Calculated properties

Calculations on MoCl₅ adsorbed on Ru(0001) precovered with 1 ML H in fcc hollows (adsorbed as the whole molecule, 0.99 per square nanometre) with r2SCAN+rVV10 yield a length of the shortest adsorbate-to-surface Cl-Ru bond of 3.00 angstrom and a largest change in Mo-Cl bond length on adsorption of 0.119 angstrom.